HfP2 [P21/m] was studied in r2SCAN+rVV10, where its formation energy equals -1.01 eV per atom.
Within r²SCAN, Li2Hf2NbN5 [P-1] (non-spin-polarized) is found to have a formation energy of -1.53 eV per atom.
ZnScNb2N5 [Cm] was studied in r²SCAN, where its formation energy equals -1.08 eV per atom.
Within r2SCAN+rVV10, Y2BiO5 [P-1] is found to have a formation energy of -2.88 eV per atom.
Within r²SCAN, Nb3CrMn2Si3 [Amm2] is found to have a formation energy of -0.55 eV per atom.
NbPd3Te3 [C2/m] was studied in r2SCAN+rVV10, where its formation energy equals -0.43 eV per atom.
Within r²SCAN, Y9C [P63/mmc] is found to have a formation energy of -0.11 eV per atom.
Within r²SCAN, CrHf3N5 [Cmcm] is found to have a formation energy of -1.64 eV per atom.
Within r²SCAN, ScTi2N [Cmmm] is found to have a formation energy of -1.02 eV per atom.
Ge2TcO6 [P1] was studied in r²SCAN, where its formation energy equals -1.74 eV per atom.
Within r²SCAN, CoNi3Ge2 [P21/m] is found to have a formation energy of -0.18 eV per atom.
FeTiO3F [Cc] was studied in r2SCAN+U, where its formation energy equals -2.70 eV per atom.